First-principles data

a single In adatom at a close-packed step of Ir(100) was studied in transition-state theory on PBEsol with r2SCAN+rVV10's prefactor (remark: the same calculation in r2SCAN+rVV10 missed its lab check on barriers), where its hopping rate per path for step descent at 25 °C equals 0.022 s⁻¹, its hopping rate per path for step descent at 100 °C equals 16 s⁻¹, its hopping rate per path for step descent at 250 °C equals 30000 s⁻¹ and its hopping rate per path for step descent at 400 °C equals 1.9e+06 s⁻¹.
the Cu monomer at an A step (square microfacet) on Ag(111) was studied in transition-state theory on RPBE with r2SCAN+rVV10's prefactor (remark: the same calculation in r2SCAN+rVV10 missed its lab check on barriers), where its hopping rate per path for step descent at 25 °C equals 1.4e+06 s⁻¹, its hopping rate per path for step descent at 100 °C equals 2.5e+07 s⁻¹, its hopping rate per path for step descent at 250 °C equals 6.5e+08 s⁻¹ and its hopping rate per path for step descent at 400 °C equals 4e+09 s⁻¹.
a single Ag adatom at an A step (with a square microfacet) of Ti(0001) was studied in transition-state theory on PBEsol (remark: the same calculation in r2SCAN+rVV10 missed its lab check on barriers), where its hopping rate per path for step descent at 25 °C equals 18 s⁻¹, its hopping rate per path for step descent at 100 °C equals 2700 s⁻¹, its hopping rate per path for step descent at 250 °C equals 820000 s⁻¹ and its hopping rate per path for step descent at 400 °C equals 1.9e+07 s⁻¹.
the Mn monomer at an A step (square microfacet) on Rh(111) was studied in transition-state theory on r2SCAN+rVV10 with PBEsol's prefactor (remark: this method missed its lab check on barriers; the slab's magnetism may be an artefact), where its hopping rate per path for step descent at 25 °C equals 30000 s⁻¹, its hopping rate per path for step descent at 100 °C equals 1.1e+06 s⁻¹, its hopping rate per path for step descent at 250 °C equals 6.7e+07 s⁻¹ and its hopping rate per path for step descent at 400 °C equals 6.6e+08 s⁻¹.
a single Hf adatom at a close-packed step of fcc Co(100) was studied in transition-state theory on RPBE (remark: the same calculation in r2SCAN+rVV10 missed its lab check on barriers; the adatom is metastable, as it's lower once it enters or rearranges the surface), where its hopping rate per path for step descent at 25 °C equals 5.6e-08 s⁻¹, its hopping rate per path for step descent at 100 °C equals 0.00045 s⁻¹, its hopping rate per path for step descent at 250 °C equals 13 s⁻¹ and its hopping rate per path for step descent at 400 °C equals 3700 s⁻¹.
Within transition-state theory on PBEsol, one adsorbed cobalt atom at a step with a triangular microfacet (B type) on the (0001) surface of ruthenium (remark: the same calculation in r2SCAN+rVV10 missed its lab check on barriers) is found to have a hopping rate per path for step descent at 25 °C of 38 s⁻¹, a hopping rate per path for step descent at 100 °C of 5700 s⁻¹, a hopping rate per path for step descent at 250 °C of 1.7e+06 s⁻¹ and a hopping rate per path for step descent at 400 °C of 4.1e+07 s⁻¹.
one adsorbed copper atom at a step with a triangular microfacet (B type) on the (0001) surface of osmium was studied in transition-state theory on r2SCAN+rVV10 (remark: this method missed its lab check on barriers), where its hopping rate per path for step descent at 25 °C equals 19000 s⁻¹, its hopping rate per path for step descent at 100 °C equals 760000 s⁻¹, its hopping rate per path for step descent at 250 °C equals 5.3e+07 s⁻¹ and its hopping rate per path for step descent at 400 °C equals 5.5e+08 s⁻¹.
Within transition-state theory on RPBE with PBEsol's prefactor, Sb adatom at a close-packed Ta(110) step (remark: the same calculation in r2SCAN+rVV10 missed its lab check on barriers) is found to have a hopping rate per path for step descent at 25 °C of 0.0067 s⁻¹, a hopping rate per path for step descent at 100 °C of 5.4 s⁻¹, a hopping rate per path for step descent at 250 °C of 11000 s⁻¹ and a hopping rate per path for step descent at 400 °C of 780000 s⁻¹.